Calculated properties

Formula & Space group & System & Functional & Remark & E_f [eV] \\
\hline
MgCu2P2O8 & P1 & neutral Cu vacancy (site 2 of 2), 26-atom cell, from the pure elements & MACE-MPA-0 (machine-learned potential) & - & 2.6 \\
orthorhombic BaSn2O3 & Pca2_1 & neutral oxygen monovacancy (site 3 of 3), 24-atom cell, μi = μi(pure element) & HSE06 hybrid DFT & doubtful: it includes the strain energy of another functional's geometry & 4.0 \\
Ca2LaSe3 & P-3m1 & neutral La-on-Ca antisite, 24-atom cell, from the pure elements & DFT (PBEsol) & - & 0.0 \\
trigonal Ge6SSe4Te & P3m1 & neutral antisite sulfur on the selenium sublattice (site 1 of 4), 36-atom cell, μi = μi(pure element) & r2SCAN meta-GGA & - & 0.0 \\